Computed values

| compound | case | functional | remark | ETS relative to the separated reactants [eV] | Ea from the adsorbed state [eV] | ETS(inhibited) − ETS(uninhibited), each at its best site [eV] |
|---|---|---|---|---|---|---|
| amorphous HfO2 with 6.7 OH/nm² | reaction O-H* + Hf(MeCp)2Me2 → O-Hf(MeCp)2Me* + CH4 (Hf(MeCp)2Me2 = dimethylbis(methylcyclopentadienyl)hafnium) at a full inhibitor layer of acetylacetone (enol) (bound by Hacac + OH* → C5H7O2* + H2O; 3.3 per nm²), 1.19 nm² cell | optB88-vdW//r²SCAN+rVV10 | not checked against measurements; from a constrained structure, not a true saddle; one patch of a glass that a learned potential made | 2.72 | 3.68 | 3.31 |